Simulation summary

* AlScY2N4 in Cmmm, No. 65: DFT (r2SCAN) energy of formation -1.6 eV/atom
* ScHfGa4 in F-43m: RPA@r2SCAN energy of formation -0.4 eV/atom
* Al4PtIr3 in P2/m, No. 10: RPA@r2SCAN energy of formation -0.8 eV/atom
* selenospinel Rh2CuSe4: SCAN (remark: doubtful: it includes the strain energy of another functional's geometry) energy of formation -0.5 eV/atom
* K2PbSnGeTe4 in Cm: DFT-PBEsol energy of formation -0.5 eV/atom
* CrLiSe2 in P-3m1, No. 164: DFT-PBEsol energy of formation -0.8 eV/atom
* W2Ga3 in P-1: r2SCAN-L energy of formation 0.2 eV/atom
* NbGdS4 in C2/c, No. 15: SevenNet-l3i5 (machine-learned potential) energy of formation -1.3 eV/atom
* Zn6Mg2Cs2As3P3 in C2, No. 5, 73% unlike-species pairs, C2 ordering: DFT (r2SCAN) energy of formation -0.5 eV/atom
* Al6As5Sb in Pm, No. 6: DFT (r2SCAN) energy of formation -0.5 eV/atom
* Ga4Sb3N in Pm-3m, No. 221: DFT-PBEsol energy of formation 0.5 eV/atom
* Bi5SiS4 in I4/m: DFT (r2SCAN) energy of formation 0.0 eV/atom